Relaxed structures from a DFT study of Ni3Sn4 (C2/m); Ni3Sn4-type structure, axes b < c < a, β = 105°, in shear on (010) along [001]

They can include metastable forms, forms that only their symmetry keeps from distorting, and reference structures, such as a clean host or a free molecule. Many lattices were held, and may come from another functional.

The crystal (Ni3Sn4), relaxed in r2SCAN with its shear strain held at 1.4% and its other strains free:
{"group": "P-1", "cell": {"a": 4.064, "b": 5.203, "c": 6.406, "alpha": 104.08, "beta": 108.12, "gamma": 90.8}, "sites": [["Ni", "1a", 0, 0, 0], ["Ni", "2i", 0.2152, 0.3364, 0.4306], ["Sn", "2i", 0.1736, 0.8124, 0.3445], ["Sn", "2i", 0.4249, 0.6865, 0.8549]]}

The crystal (Ni3Sn4), relaxed in r2SCAN with its shear strain held at 3.5% and its other strains free:
{"group": "P-1", "cell": {"a": 4.071, "b": 5.198, "c": 6.39, "alpha": 103.71, "beta": 107.62, "gamma": 92.0}, "sites": [["Ni", "1a", 0, 0, 0], ["Ni", "2i", 0.2149, 0.3364, 0.4304], ["Sn", "2i", 0.1758, 0.8124, 0.3445], ["Sn", "2i", 0.4209, 0.6864, 0.8548]]}

The crystal (Ni3Sn4), relaxed in r2SCAN with its shear strain held at 7% and its other strains free:
{"group": "P-1", "cell": {"a": 4.092, "b": 5.185, "c": 6.366, "alpha": 103.09, "beta": 106.89, "gamma": 93.99}, "sites": [["Ni", "1a", 0, 0, 0], ["Ni", "2i", 0.2139, 0.3364, 0.4288], ["Sn", "2i", 0.179, 0.8124, 0.3446], ["Sn", "2i", 0.4145, 0.6864, 0.8546]]}

The crystal (Ni3Sn4), relaxed in r2SCAN with its shear strain held at 10.5% and its other strains free:
{"group": "P-1", "cell": {"a": 4.123, "b": 5.165, "c": 6.354, "alpha": 102.4, "beta": 106.23, "gamma": 95.94}, "sites": [["Ni", "1a", 0, 0, 0], ["Ni", "2i", 0.2125, 0.3362, 0.4261], ["Sn", "2i", 0.1812, 0.8127, 0.3447], ["Sn", "2i", 0.4088, 0.6864, 0.8542]]}

The crystal (Ni3Sn4), relaxed in r2SCAN with its shear strain held at 14% and its other strains free:
{"group": "P-1", "cell": {"a": 4.161, "b": 5.143, "c": 6.351, "alpha": 101.62, "beta": 105.65, "gamma": 97.86}, "sites": [["Ni", "1a", 0, 0, 0], ["Ni", "2i", 0.2109, 0.3361, 0.4225], ["Sn", "2i", 0.1826, 0.8136, 0.3452], ["Sn", "2i", 0.4033, 0.6864, 0.8537]]}

The crystal (Ni3Sn4), relaxed in r2SCAN with its shear strain held at 17.5% and its other strains free:
{"group": "P-1", "cell": {"a": 4.203, "b": 5.117, "c": 6.361, "alpha": 100.76, "beta": 105.09, "gamma": 99.74}, "sites": [["Ni", "1a", 0, 0, 0], ["Ni", "2i", 0.209, 0.3366, 0.4179], ["Sn", "2i", 0.1832, 0.8157, 0.3461], ["Sn", "2i", 0.3981, 0.6864, 0.853]]}

The crystal (Ni3Sn4), relaxed in r2SCAN with its shear strain held at 24.5% and its other strains free:
{"group": "P-1", "cell": {"a": 4.321, "b": 5.111, "c": 6.357, "alpha": 101.01, "beta": 102.97, "gamma": 103.32}, "sites": [["Ni", "1a", 0, 0, 0], ["Ni", "2i", 0.195, 0.3543, 0.4051], ["Sn", "2i", 0.1737, 0.8343, 0.3494], ["Sn", "2i", 0.3945, 0.684, 0.8506]]}

The crystal (Ni3Sn4), relaxed in r2SCAN with its shear strain held at 22.75% and its other strains free:
{"group": "P-1", "cell": {"a": 4.288, "b": 5.1, "c": 6.368, "alpha": 100.44, "beta": 103.79, "gamma": 102.45}, "sites": [["Ni", "1a", 0, 0, 0], ["Ni", "2i", 0.2011, 0.3469, 0.4086], ["Sn", "2i", 0.1768, 0.8268, 0.3487], ["Sn", "2i", 0.3943, 0.6855, 0.8516]]}

The crystal (Ni3Sn4), relaxed in r2SCAN with its shear strain held at 21% and its other strains free:
{"group": "P-1", "cell": {"a": 4.257, "b": 5.1, "c": 6.37, "alpha": 100.32, "beta": 104.36, "gamma": 101.56}, "sites": [["Ni", "1a", 0, 0, 0], ["Ni", "2i", 0.2051, 0.3415, 0.4123], ["Sn", "2i", 0.1798, 0.8215, 0.3477], ["Sn", "2i", 0.3948, 0.6861, 0.852]]}

The crystal (Ni3Sn4), relaxed in PBEsol with its shear strain held at 1.4% and its other strains free:
{"group": "P-1", "cell": {"a": 4.038, "b": 5.187, "c": 6.37, "alpha": 104.24, "beta": 108.08, "gamma": 90.8}, "sites": [["Ni", "1a", 0, 0, 0], ["Ni", "2i", 0.2155, 0.336, 0.4314], ["Sn", "2i", 0.1731, 0.8111, 0.3427], ["Sn", "2i", 0.425, 0.6874, 0.8554]]}

The crystal (Ni3Sn4), relaxed in PBEsol with its shear strain held at 3.5% and its other strains free:
{"group": "P-1", "cell": {"a": 4.045, "b": 5.182, "c": 6.353, "alpha": 103.88, "beta": 107.57, "gamma": 92.0}, "sites": [["Ni", "1a", 0, 0, 0], ["Ni", "2i", 0.215, 0.336, 0.4312], ["Sn", "2i", 0.1756, 0.811, 0.3426], ["Sn", "2i", 0.4211, 0.6874, 0.8552]]}

The crystal (Ni3Sn4), relaxed in PBEsol with its shear strain held at 7% and its other strains free:
{"group": "P-1", "cell": {"a": 4.067, "b": 5.167, "c": 6.328, "alpha": 103.26, "beta": 106.81, "gamma": 93.98}, "sites": [["Ni", "1a", 0, 0, 0], ["Ni", "2i", 0.2136, 0.3359, 0.4298], ["Sn", "2i", 0.1795, 0.8109, 0.3426], ["Sn", "2i", 0.4148, 0.6873, 0.8549]]}

The crystal (Ni3Sn4), relaxed in PBEsol with its shear strain held at 10.5% and its other strains free:
{"group": "P-1", "cell": {"a": 4.098, "b": 5.147, "c": 6.311, "alpha": 102.59, "beta": 106.12, "gamma": 95.94}, "sites": [["Ni", "1a", 0, 0, 0], ["Ni", "2i", 0.2121, 0.3355, 0.4272], ["Sn", "2i", 0.1825, 0.811, 0.3427], ["Sn", "2i", 0.4089, 0.6874, 0.8546]]}

The crystal (Ni3Sn4), relaxed in PBEsol with its shear strain held at 14% and its other strains free:
{"group": "P-1", "cell": {"a": 4.134, "b": 5.124, "c": 6.305, "alpha": 101.83, "beta": 105.47, "gamma": 97.86}, "sites": [["Ni", "1a", 0, 0, 0], ["Ni", "2i", 0.2107, 0.3352, 0.4241], ["Sn", "2i", 0.1847, 0.8117, 0.3429], ["Sn", "2i", 0.4032, 0.6873, 0.854]]}

The crystal (Ni3Sn4), relaxed in PBEsol with its shear strain held at 17.5% and its other strains free:
{"group": "P-1", "cell": {"a": 4.176, "b": 5.102, "c": 6.312, "alpha": 101.06, "beta": 104.82, "gamma": 99.74}, "sites": [["Ni", "1a", 0, 0, 0], ["Ni", "2i", 0.2084, 0.336, 0.42], ["Sn", "2i", 0.1861, 0.8136, 0.3436], ["Sn", "2i", 0.3982, 0.6871, 0.8531]]}

The crystal (Ni3Sn4), relaxed in PBEsol with its shear strain held at 24.5% and its other strains free:
{"group": "P-1", "cell": {"a": 4.281, "b": 5.089, "c": 6.301, "alpha": 100.86, "beta": 102.66, "gamma": 103.36}, "sites": [["Ni", "1a", 0, 0, 0], ["Ni", "2i", 0.198, 0.3504, 0.4072], ["Sn", "2i", 0.1789, 0.8301, 0.3473], ["Sn", "2i", 0.3917, 0.685, 0.8519]]}

The crystal (Ni3Sn4), relaxed in PBEsol with its shear strain held at 22.75% and its other strains free:
{"group": "P-1", "cell": {"a": 4.253, "b": 5.085, "c": 6.311, "alpha": 100.57, "beta": 103.43, "gamma": 102.47}, "sites": [["Ni", "1a", 0, 0, 0], ["Ni", "2i", 0.2021, 0.3445, 0.4106], ["Sn", "2i", 0.1813, 0.8237, 0.3464], ["Sn", "2i", 0.3927, 0.6863, 0.8525]]}

The crystal (Ni3Sn4), relaxed in PBEsol with its shear strain held at 21% and its other strains free:
{"group": "P-1", "cell": {"a": 4.226, "b": 5.085, "c": 6.313, "alpha": 100.57, "beta": 104.03, "gamma": 101.57}, "sites": [["Ni", "1a", 0, 0, 0], ["Ni", "2i", 0.2047, 0.3399, 0.4145], ["Sn", "2i", 0.184, 0.8188, 0.345], ["Sn", "2i", 0.3943, 0.6866, 0.8524]]}

The crystal (Ni3Sn4), relaxed in RPBE with its shear strain held at 1.4% and its other strains free:
{"group": "P-1", "cell": {"a": 4.142, "b": 5.319, "c": 6.53, "alpha": 104.02, "beta": 108.12, "gamma": 90.8}, "sites": [["Ni", "1a", 0, 0, 0], ["Ni", "2i", 0.2157, 0.3362, 0.4318], ["Sn", "2i", 0.1732, 0.8121, 0.3434], ["Sn", "2i", 0.4252, 0.6874, 0.8555]]}

The crystal (Ni3Sn4), relaxed in RPBE with its shear strain held at 3.5% and its other strains free:
{"group": "P-1", "cell": {"a": 4.15, "b": 5.314, "c": 6.514, "alpha": 103.67, "beta": 107.63, "gamma": 92.0}, "sites": [["Ni", "1a", 0, 0, 0], ["Ni", "2i", 0.2151, 0.3362, 0.4316], ["Sn", "2i", 0.1756, 0.8121, 0.3434], ["Sn", "2i", 0.4214, 0.6874, 0.8553]]}

The crystal (Ni3Sn4), relaxed in RPBE with its shear strain held at 7% and its other strains free:
{"group": "P-1", "cell": {"a": 4.174, "b": 5.299, "c": 6.491, "alpha": 103.07, "beta": 106.91, "gamma": 93.98}, "sites": [["Ni", "1a", 0, 0, 0], ["Ni", "2i", 0.2136, 0.3361, 0.4299], ["Sn", "2i", 0.179, 0.8119, 0.3433], ["Sn", "2i", 0.4153, 0.6873, 0.855]]}

The crystal (Ni3Sn4), relaxed in RPBE with its shear strain held at 10.5% and its other strains free:
{"group": "P-1", "cell": {"a": 4.208, "b": 5.278, "c": 6.476, "alpha": 102.44, "beta": 106.26, "gamma": 95.93}, "sites": [["Ni", "1a", 0, 0, 0], ["Ni", "2i", 0.2118, 0.3357, 0.4271], ["Sn", "2i", 0.1818, 0.8119, 0.3434], ["Sn", "2i", 0.4097, 0.6872, 0.8545]]}

The crystal (Ni3Sn4), relaxed in RPBE with its shear strain held at 14% and its other strains free:
{"group": "P-1", "cell": {"a": 4.245, "b": 5.254, "c": 6.475, "alpha": 101.69, "beta": 105.6, "gamma": 97.85}, "sites": [["Ni", "1a", 0, 0, 0], ["Ni", "2i", 0.2098, 0.3355, 0.4233], ["Sn", "2i", 0.1837, 0.8128, 0.3438], ["Sn", "2i", 0.4043, 0.6871, 0.8538]]}

The crystal (Ni3Sn4), relaxed in RPBE with its shear strain held at 17.5% and its other strains free:
{"group": "P-1", "cell": {"a": 4.289, "b": 5.228, "c": 6.486, "alpha": 100.86, "beta": 104.96, "gamma": 99.73}, "sites": [["Ni", "1a", 0, 0, 0], ["Ni", "2i", 0.2076, 0.3368, 0.4186], ["Sn", "2i", 0.1843, 0.8153, 0.3448], ["Sn", "2i", 0.399, 0.6872, 0.853]]}

The crystal (Ni3Sn4), relaxed in RPBE with its shear strain held at 24.5% and its other strains free:
{"group": "P-1", "cell": {"a": 4.403, "b": 5.222, "c": 6.476, "alpha": 100.96, "beta": 102.7, "gamma": 103.32}, "sites": [["Ni", "1a", 0, 0, 0], ["Ni", "2i", 0.195, 0.3533, 0.4053], ["Sn", "2i", 0.1764, 0.8334, 0.3485], ["Sn", "2i", 0.3936, 0.6847, 0.8513]]}

The crystal (Ni3Sn4), relaxed in RPBE with its shear strain held at 22.75% and its other strains free:
{"group": "P-1", "cell": {"a": 4.37, "b": 5.214, "c": 6.486, "alpha": 100.57, "beta": 103.42, "gamma": 102.45}, "sites": [["Ni", "1a", 0, 0, 0], ["Ni", "2i", 0.1997, 0.3471, 0.4086], ["Sn", "2i", 0.1788, 0.8269, 0.3476], ["Sn", "2i", 0.3941, 0.686, 0.852]]}

The crystal (Ni3Sn4), relaxed in RPBE with its shear strain held at 21% and its other strains free:
{"group": "P-1", "cell": {"a": 4.343, "b": 5.213, "c": 6.491, "alpha": 100.49, "beta": 104.1, "gamma": 101.55}, "sites": [["Ni", "1a", 0, 0, 0], ["Ni", "2i", 0.2027, 0.3423, 0.4124], ["Sn", "2i", 0.1811, 0.8218, 0.3465], ["Sn", "2i", 0.3956, 0.6866, 0.8522]]}
